Computed values

At the hybrid DFT (HSE06) level, monoclinic Cd$_{2}$InO$_{6}$V (C2/m, #12) (+2% [001] uniaxial strain) shows a computed band gap of 2.49 eV.
According to DFT-PBE, PbZrO2Se (P4/mmm) (at 5 GPa) has a softest optical mode frequency at q = 0 (negative if unstable) of -162.0 cm^-1.
At the vdW-DF2 level, a 2D sheet of SSeSn (uniaxial strain of -1.5% in the sheet plane, transverse to the shortest primitive vector) shows a strain-induced change in total energy of 1.585 meV atom⁻¹ and a uniaxial stress (tension positive) of -0.751 N/m.
At the DFT-PBE level, AgSbSe2 (P4/mmm) (+1.5% uniaxial strain along [110]) shows a D(E) averaged from about 0.2 eV below to about 0.2 eV above E$_{F}$ of 0.284 states/eV per atom and a mean Fermi velocity ⟨v$_{F}$⟩ of 4.171 10⁵ m/s.
At the r2SCAN+rVV10 level, cubic Lu$_{2}$MgTa (Fm$\bar{3}$m, #225) shows a mean atomic volume of 23.0 Å³/atom.
At the CHGNet 0.3.0 (machine-learned potential) level, monoclinic Si$_{4}$TiV (P2/c, #13) (-2% [100] uniaxial strain) shows a strain-induced change in total energy of 1.180 meV atom⁻¹ and a uniaxial tensile stress (negative in compression) of -1.660 GPa.
According to DFT-PBEsol, rhombohedral GeO$_{8}$Ti$_{3}$ (R3m, #160) (+3.6% (0001) biaxial strain) has a mean atomic volume of 24.0 Å³/atom.
According to DFT (r2SCAN), Ba2LaCu2TlO7 (Pmm2) (+1% uniaxial strain along [001]) has a distance from barium to the furthest atom in its first coordination sphere of 2.947 Å and a mean transverse normal strain of -0.316 %.